DFT results

Mg3Zn3SSe2Te3 (space group Pm)
functional: DFT (PBEsol)
isotropic aggregate V_P: 4.093 km/s
transverse sound velocity v_t of the polycrystalline aggregate: 2.042 km/s
Debye temperature derived from elastic moduli: 228.6 K

HfTaNbMo3 (space group Cmm2, no. 35)
functional: DFT (PBEsol)
isotropic aggregate V_P: 4.925 km/s
transverse sound velocity v_t of the polycrystalline aggregate: 2.296 km/s
Debye temperature derived from elastic moduli: 300.8 K

ordered Ba0.25Sr0.25Ca0.5N2 (space group P2, no. 3)
functional: DFT (PBEsol)
isotropic aggregate V_P: 5.143 km/s
transverse sound velocity v_t of the polycrystalline aggregate: 2.786 km/s
Debye temperature derived from elastic moduli: 380.5 K

Hf3ZrC (space group Pm-3m, no. 221)
functional: MACE-MPA-0 (machine-learned potential)
isotropic aggregate V_P: 4.176 km/s
transverse sound velocity v_t of the polycrystalline aggregate: 2.223 km/s
Debye temperature derived from elastic moduli: 277.2 K

La3In2 (space group Immm, no. 71)
functional: DFT (PBEsol)
isotropic aggregate V_P: 3.282 km/s
transverse sound velocity v_t of the polycrystalline aggregate: 1.751 km/s
Debye temperature derived from elastic moduli: 186.4 K

ZrRuNiAl (space group F-43m, no. 216)
functional: PET-OMat-S (machine-learned potential)
isotropic aggregate V_P: 5.388 km/s
transverse sound velocity v_t of the polycrystalline aggregate: 2.326 km/s
Debye temperature derived from elastic moduli: 316.9 K

SrZnInGe2 (space group Imm2, no. 44)
functional: DFT (PBEsol)
isotropic aggregate V_P: 3.811 km/s
transverse sound velocity v_t of the polycrystalline aggregate: 2.014 km/s
Debye temperature derived from elastic moduli: 237.6 K

FeAgNi (space group I4mm, no. 107)
functional: DFT (PBEsol)
isotropic aggregate V_P: 5.039 km/s
transverse sound velocity v_t of the polycrystalline aggregate: 2.516 km/s
Debye temperature derived from elastic moduli: 358.7 K

MgSnF6 (space group Fm-3m)
functional: PET-MAD-S 1.6 (machine-learned potential)
isotropic aggregate V_P: 6.211 km/s
transverse sound velocity v_t of the polycrystalline aggregate: 3.400 km/s
Debye temperature derived from elastic moduli: 454.7 K

MoFeCoSi (space group F-43m)
functional: PET-OMat-S (machine-learned potential)
isotropic aggregate V_P: 6.195 km/s
transverse sound velocity v_t of the polycrystalline aggregate: 2.710 km/s
Debye temperature derived from elastic moduli: 396.2 K

MnFePdGa (space group F-43m, no. 216)
functional: MACE-MPA-0 (machine-learned potential)
isotropic aggregate V_P: 4.903 km/s
transverse sound velocity v_t of the polycrystalline aggregate: 2.455 km/s
Debye temperature derived from elastic moduli: 343.3 K

Sc4HfZrIn2 (space group I4/mmm)
functional: HSE12s
isotropic aggregate V_P: 4.801 km/s
transverse sound velocity v_t of the polycrystalline aggregate: 2.780 km/s
Debye temperature derived from elastic moduli: 321.9 K